DFT results

When an In atom (with a share of the trapped electrons; neighbours O at 2.15, 2.16, 2.27 and 2.43 Å; nearest metal Zn at 2.94 Å; 1.88 Å from the defect) at an O vacancy (charge 0; the missing O was bonded to 1 In and 2 Zn; nearest metals Zn at 1.9 Å, In at 1.9 Å, Zn at 2.3 Å, Ga at 2.8 Å and Ga at 3.0 Å) in InGaZnO₄ in the amorphous state is calculated with r2SCAN ΔSCF (remark: not checked against measurements; a learned potential made the glass), the In 3d core-level binding energy shift relative to the In average in the defect-free film is -0.52 eV.